r2SCAN gives an Al-on-Ga substitution paired with a N interstitial (Al$_{Ga}$–N$_{i}$) in wurtzite GaN (P6$_3$mc) (charge +2, C1 symmetry, local vibrational mode: the highest of 8, mainly a stretch of N-N) a KE(defect N)/KE(mode) of 0.52, a normalised kinetic energy distribution (KED) weight in the mode for a neighbouring N atom 1.18 Å away from the defect's N of 0.47 and a tilt of the defect N atom's oscillation direction away from the c-axis of 29 degrees. r2SCAN gives Sb on Si's site next to interstitial F in zinc-blende SiGe (F-43m) (an ordered alloy, charge 0, Cs symmetry, local vibrational mode: the 3rd highest of 5 found about its light atoms, in a phonon gap) (remark: the defect has a further local mode, which wasn't calculated) a KE(defect F)/KE(mode) of 0.61, a fraction of the mode's kinetic energy on a Si atom 1.84 Å from the defect's F atom of 0.12, a squared amplitude of the normalised mass-weighted eigenvector on a nearby Ge atom (highest value among 4 such atoms) of 0.05, a fraction of the mode's kinetic energy on a nearby Sb atom of 0.04, a modal KE fraction (nearby Ge, 2nd highest value of 4) of 0.03 and a fraction of the mode's kinetic energy on a nearby Ge atom (3rd largest contribution among 4 such atoms) of 0.02. r2SCAN gives antisite P on the In sublattice paired with a Sn-on-In substitution (P$_{In}$–Sn$_{In}$) in zinc-blende InP (F-43m) (charge +1, Cs symmetry, local vibrational mode: the 6th highest of 11, mostly of atoms other than the defect's P, in a phonon gap) a highest proportion of the mode's vibrational kinetic energy localised on any one of the 3 P neighbours 2.26 Å from the P of the defect of 0.53, a 2nd largest fractional contribution to the kinetic energy of the mode among the 3 phosphorus atoms 2.26 Å from the defect's phosphorus atom of 0.19, a weight in the mode's kinetic energy distribution (KED) of a single P at 2.26 Å from the defect P, 3rd highest of 3 such atoms of 0.06 and a KE(defect P)/KE(mode) of 0.03. r2SCAN gives a P-on-C substitution paired with antisite Si on the C sublattice (P$_{C}$–Si$_{C}$) in 4H-SiC (4H polytype, charge +1, Cs symmetry, local vibrational mode: the 2nd highest of 3, in a phonon gap) a KE(defect Si)/KE(mode) of 0.45, a mode KE fraction on Si at 2.15 Å from the defect Si (maximum over 2 such atoms) of 0.21, a mode localisation by kinetic energy fraction on the more weakly participating of 2 Si neighbours 2.15 Å from the defect's Si of 0.20 and a tilt of the defect Si atom's oscillation direction away from the c-axis of 89 degrees. r2SCAN gives N on Se's site next to N on Se's site in 2H-WSe2 (P63/mmc) (2H polytype, at the measured lattice, charge 0, Cs symmetry, local vibrational mode: the 4th highest of 8, shared by the defect's N and N) a fraction of the mode's kinetic energy on the other of the two defect N atoms of 0.48, a kinetic energy distribution (KED) fraction for one of the two N atoms in the defect of 0.47, a fraction of the mode's kinetic energy on a W atom 2.00 Å from the defect's N atom of 0.03 and a polar angle θ of the displacement relative to c (other N of the two in the defect) of 25 degrees. r2SCAN predicts that a B-on-Ga substitution paired with a Mg-on-Ga substitution (B$_{Ga}$–Mg$_{Ga}$) in cubic GaAs (charge -1, Cs symmetry, local vibrational mode: the 3rd highest of 6) has a KE(defect B)/KE(mode) of 0.94, a kinetic energy distribution (KED) fraction for the more strongly contributing of 2 As atoms located 2.19 Å from the defect B of 0.02, a kinetic energy distribution (KED) fraction for the more weakly contributing of 2 As atoms located 2.19 Å from the defect B of 0.02 and an angular deviation from ⟨110⟩ of the motion of the boron atom in the defect of 1 degrees. r2SCAN gives N on O's site next to a vacancy of Y in cubic Y2O3 (Ia-3) (charge +4, C1 symmetry, local vibrational mode: the 6th highest of 6, mostly of atoms other than the defect's N) a squared amplitude of the normalised mass-weighted eigenvector on one O atom at a distance of 1.26 Å from the defect N of 0.37, a squared amplitude of the normalised mass-weighted eigenvector on one O atom at a distance of 1.24 Å from the defect N of 0.34, a squared amplitude of the normalised mass-weighted eigenvector on one O atom at a distance of 1.27 Å from the defect N of 0.22 and a KE(defect N)/KE(mode) of 0.07. r2SCAN gives a B-on-Mg substitution paired with a Sc-on-Mg substitution (B$_{Mg}$–Sc$_{Mg}$) in rock-salt MgO (charge +2, Cs symmetry, local vibrational mode: the 4th highest of 4) a KE(defect B)/KE(mode) of 0.57, a proportion of the vibrational mode's kinetic energy carried by an O neighbour 1.41 Å away from the B of the defect (greatest share of 3 such neighbours) of 0.08, a mode kinetic energy fraction on O at 1.41 Å from the defect B atom (2nd highest value among 3 such neighbors) of 0.08, a fraction of the mode's kinetic energy on an O atom 1.41 Å from the defect's B (3rd largest fraction among 3 such atoms) of 0.08 and an angular deviation from ⟨111⟩ of the motion of the boron atom in the defect of 0 degrees. r2SCAN gives a P-on-O substitution (P$_{O}$) in zincite (ZnO) (charge 0, Cs symmetry, local vibrational mode: the 3rd highest of 3, in a phonon gap) (remark: may depend on the cell's size and k-points) a KE(defect P)/KE(mode) of 0.54, a fraction of the mode's kinetic energy on a Zn atom 2.26 Å from the defect's P atom of 0.10, a mode KE fraction on one Zn at 2.25 Å from defect P (higher of 2 values) of 0.05, a mode KE fraction on one Zn at 2.25 Å from defect P (lower of 2 values) of 0.03 and a tilt of the defect P atom's oscillation direction away from the c-axis of 21 degrees. r2SCAN predicts that an O-on-S substitution paired with a H interstitial (O$_{S}$–H$_{i}$) in 2H-MoS$_2$ (2H polytype, at the measured lattice, charge 0, Cs symmetry, local vibrational mode: the 3rd highest of 4, a bend or wag of H across its bond to O) has a KE(defect H)/KE(mode) of 0.83, a KE(defect O)/KE(mode) of 0.17 and a tilt of the defect H atom's oscillation direction away from the c-axis of 77 degrees. r2SCAN predicts that a Si-on-Ge substitution paired with a Si-on-Ge substitution (Si$_{Ge}$–Si$_{Ge}$) in alpha-quartz GeO$_2$ (P3$_1$21) (charge 0, C1 symmetry, local vibrational mode: the 8th highest of 16, in a phonon gap) has a kinetic energy distribution (KED) fraction for one of the two Si atoms in the defect of 0.31, a kinetic energy distribution (KED) fraction for the more strongly contributing of 2 O atoms located 1.63 Å from the defect Si of 0.21, a proportion of the vibrational mode's kinetic energy carried by an O neighbour 1.62 Å away from the Si of the defect (greatest share of 3 such neighbours) of 0.10, a mode kinetic energy fraction on O at 1.62 Å from the defect Si atom (2nd highest value among 3 such neighbors) of 0.08, a fraction of the mode's kinetic energy on the other of the two defect Si atoms of 0.04 and a fraction of the mode's kinetic energy on a nearby Ge atom of 0.04. r2SCAN gives a missing Ca atom paired with a H interstitial (v$_{Ca}$–H$_{i}$) in CaF$_2$ (Fm-3m) (charge -1, C2v symmetry, local vibrational mode: the 2nd highest of 4, an asymmetric F-H-F stretch) a KE(defect H)/KE(mode) of 0.95 and an angular deviation from ⟨100⟩ of the motion of the hydrogen atom in the defect of 10 degrees. r2SCAN gives Ga on Sn's site next to N on O's site in rutile SnO2 (P42/mnm) (charge +4, C1 symmetry, local vibrational mode: the highest of 4 found about its light atoms) a KE(defect N)/KE(mode) of 0.51, a squared amplitude of the normalised mass-weighted eigenvector on one O atom at a distance of 1.26 Å from the defect N of 0.33, a squared amplitude of the normalised mass-weighted eigenvector on one O atom at a distance of 1.27 Å from the defect N of 0.16 and a tilt of the defect N atom's oscillation direction away from the c-axis of 46 degrees. r2SCAN gives a C-on-O substitution paired with an Y-on-Zr substitution (C$_{O}$–Y$_{Zr}$) in monoclinic ZrO$_2$ (charge +3, at a 3-fold site of O, C1 symmetry, local vibrational mode: the 3rd highest of 3) a squared amplitude of the normalised mass-weighted eigenvector on one O atom at a distance of 1.30 Å from the defect C of 0.45, a squared amplitude of the normalised mass-weighted eigenvector on one O atom at a distance of 1.32 Å from the defect C of 0.39 and a KE(defect C)/KE(mode) of 0.13. r2SCAN gives Al at a substitutional site paired with N at a substitutional site (Al$_{Si}$–N$_{Si}$) in Si-I (charge -1, Cs symmetry, local vibrational mode: the 2nd highest of 2) a KE(defect N)/KE(mode) of 0.74, a mode KE fraction on one Si at 1.80 Å from defect N (higher of 2 values) of 0.09, a mode KE fraction on one Si at 1.80 Å from defect N (lower of 2 values) of 0.08, a KE(defect Al)/KE(mode) of 0.07 and an angular deviation from ⟨111⟩ of the motion of the nitrogen atom in the defect of 24 degrees. r2SCAN gives a Sc-on-Hf substitution paired with a H interstitial (Sc$_{Hf}$–H$_{i}$) in ferroelectric orthorhombic HfO$_2$ (charge 0, C1 symmetry, local vibrational mode: the 3rd highest of 3, a bend or wag of H across its bond to O) (remark: may lie within the host's longitudinal optical band) a KE(defect H)/KE(mode) of 0.66 and a squared amplitude of the normalised mass-weighted eigenvector on one O atom at a distance of 0.97 Å from the defect H of 0.07. r2SCAN predicts that a H interstitial (H$_{i}$) in c-BAs (charge 0, C3v symmetry, local vibrational mode: the highest of 4, mainly a stretch of B-H) has a KE(defect H)/KE(mode) of 0.95, a fraction of the mode's kinetic energy on a B atom 1.21 Å from the defect's H atom of 0.05 and an angular deviation from ⟨111⟩ of the motion of the hydrogen atom in the defect of 0 degrees.